Si–O bond cleavage in the borosilicate glass cluster model Si(OH)3–OB(OH)3⁻ by aqueous H2F3⁻, 3 additional explicit water molecules, 1 M etchant, associative mechanism
functional: ωB97M-V/C-PCM//B3LYP-D4
remark: this method missed its lab check; continuum solvation is poor at so high a charge
ΔGRC relative to isolated reactants (T = 25 °C): -4.4 kJ/mol
ΔG of TS1 for Si-F bond formation at 25 °C with respect to the separate reactants: 41.3 kJ/mol
relative free energy ΔG of the adduct IM1 at 25 °C (separated reactants taken as zero): 34.8 kJ/mol
G(TS2) − G(separated reactants) for H transfer at 25 °C: 36.6 kJ/mol
G_rel of intermediate 2 (adduct, 25 °C, reference: reactants at infinite separation): 13.9 kJ/mol
ΔG(separated reactants → Si-O cleavage TS3) at 25 °C: 16.0 kJ/mol

the aqueous cleavage of the Ti-O bond of Ti(OH)3-OTi(OH)3 (a cluster model of TiO2) by NH2OH (by its O), 3 further explicit waters, etchant at 1 mol/L, a path on which the metal first binds the new group
functional: ωB97M-V/C-PCM//B3LYP-D4
remark: this method missed its lab check; includes the metal's uptake of water; the metal may hold too few waters; forms with a further bridge, which can be much lower, were left out
ΔGRC relative to isolated reactants (T = 25 °C): 9.1 kJ/mol
ΔG‡(TS1) vs. separated reactants (Ti–O formation + H transfer, 25 °C): 12.0 kJ/mol
G_rel of the intermediate after coordination of a new non-water ligand to the metal and before bond cleavage (25 °C, reference: separated reactants): -21.7 kJ/mol
G(TS2) − G(separated reactants) for the Ti–O bond-breaking step at 25 °C: 31.1 kJ/mol
Gibbs free energy change from the separated reactants to the product complex at 25 °C: 8.7 kJ/mol

breaking of the Hf-O bond in a cluster model of HfO2, Hf(OH)3-OHf(OH)3, on reaction with F⁻ in the aqueous phase, 2 additional explicit water molecules, 1 M etchant, pathway in which the metal first binds the incoming group
functional: LC-ωPBE-D3(BJ)/SMD//B3LYP-D4
remark: this method missed its lab check; includes the metal's uptake of water; the metal may hold too few waters; forms with a further bridge, which can be much lower, were left out
ΔGRC relative to isolated reactants (T = 25 °C): -40.1 kJ/mol
ΔG of TS1 for Hf-F bond formation at 25 °C with respect to the separate reactants: -21.6 kJ/mol
ΔG for forming the first intermediate, with the bond unbroken and a new non-water ligand on the metal, from the separate reactants at 25 °C: -99.0 kJ/mol
G(TS2) − G(separated reactants) for H transfer at 25 °C: -50.0 kJ/mol
Gibbs free energy of the second intermediate (bond intact, new non-water ligand on the metal) relative to the separated reactants at 25 °C: -104.6 kJ/mol
G(TS3, Hf-O breaking + H transfer) − G(separated reactants) at 25 °C: -49.4 kJ/mol

H3PO4-induced scission of the Si–O linkage of Si(OH)3-OH in the aqueous phase, with 1 more explicit water and 1 M etchant, adduct-forming associative path
functional: ωB97M-V/SMD//B3LYP-D4
remark: this method missed its lab check
ΔGRC relative to isolated reactants (T = 25 °C): 10.5 kJ/mol
relative free energy ΔG of the adduct IM1 at 25 °C (separated reactants taken as zero): 54.3 kJ/mol
G(TS2) − G(separated reactants) for H transfer at 25 °C: 56.3 kJ/mol
G_rel of intermediate 2 (adduct, 25 °C, reference: reactants at infinite separation): 32.4 kJ/mol
ΔG(separated reactants → Si-O cleavage TS3) at 25 °C: 33.9 kJ/mol
Gibbs free energy change from the separated reactants to the product complex at 25 °C: 9.7 kJ/mol

Si-H cleavage by HF2⁻(aq) in SiH(OH)2-H, 3 additional explicit water molecules, 1 M etchant, associative mechanism
functional: DLPNO-CCSD(T)/CBS//B3LYP-D4 plus ωB97M-V/SMD solvation
remark: this method missed its lab check
ΔGRC relative to isolated reactants (T = 25 °C): 10.8 kJ/mol
ΔG of TS1 for Si-F bond formation at 25 °C with respect to the separate reactants: 41.6 kJ/mol
free energy of the adduct intermediate relative to the isolated reactants at 25 °C: 23.4 kJ/mol
relative Gibbs energy of TS2 (Si-H cleavage and H transfer, 25 °C, separated reactants = 0): 58.2 kJ/mol
Gibbs free energy change from the separated reactants to the product complex at 25 °C: -89.6 kJ/mol

the aqueous cleavage of the Si-H bond of Si(OSiH3)(SiH3)2-H (a cluster model of silicon's native oxide) by OH⁻ with N(CH3)4⁺, 3 further explicit waters, etchant at 1 mol/L, its parts already together, associative path
functional: LC-ωPBE-D3(BJ)/SMD//B3LYP-D4
remark: this method missed its lab check
ΔGRC relative to isolated reactants (T = 25 °C): 25.4 kJ/mol
ΔG‡(TS1) vs. separated reactants (Si–O formation + H transfer, 25 °C): 28.8 kJ/mol
relative free energy ΔG of the adduct IM1 at 25 °C (separated reactants taken as zero): 3.4 kJ/mol
Gibbs free energy of the second intermediate (bond cleaved, new group on the central atom) relative to the separated reactants at 25 °C: 23.1 kJ/mol
Gibbs free energy change from the separated reactants to the product complex at 25 °C: -85.1 kJ/mol

OH⁻ attack on a Si(OH)2F-GeH3 cluster representing SiGe with Si–Ge bond rupture in aqueous medium, 3 additional explicit water molecules, 1 M etchant, associative mechanism
functional: LC-ωPBE-D3(BJ)/SMD//B3LYP-D4
remark: this method missed its lab check
ΔGRC relative to isolated reactants (T = 25 °C): -17.4 kJ/mol
ΔG of TS1 for Si-O bond formation at 25 °C with respect to the separate reactants: 35.5 kJ/mol
relative free energy ΔG of the adduct IM1 at 25 °C (separated reactants taken as zero): -19.2 kJ/mol
G(TS2) − G(separated reactants) for the Si–Ge bond-breaking step at 25 °C: 3.6 kJ/mol
Gibbs free energy of the second intermediate (bond cleaved, new group on the central atom) relative to the separated reactants at 25 °C: -23.5 kJ/mol
Gibbs free energy of TS3 (H transfer) relative to the separated reactants at 25 °C: -14.0 kJ/mol

the aqueous cleavage of the Si-H bond of Si(SiH3)F2-H (a cluster model of silicon) by HF2⁻ with NH4⁺, 3 further explicit waters, etchant at 1 mol/L, its parts already together, associative path
functional: ωB97M-V/C-PCM//B3LYP-D4
remark: this method missed its lab check
ΔGRC relative to isolated reactants (T = 25 °C): 23.6 kJ/mol
relative free energy ΔG of the adduct IM1 at 25 °C (separated reactants taken as zero): -1.0 kJ/mol
ΔG(separated reactants → TS2) for Si–F bond formation with transfer of H at 25 °C: 36.5 kJ/mol
G_rel of intermediate 2 (adduct, 25 °C, reference: reactants at infinite separation): 37.0 kJ/mol
Gibbs energy of the third transition state relative to the separated reactants, Si-H breaks and H transfer, 25 °C: 42.3 kJ/mol
Gibbs free energy change from the separated reactants to the product complex at 25 °C: -115.6 kJ/mol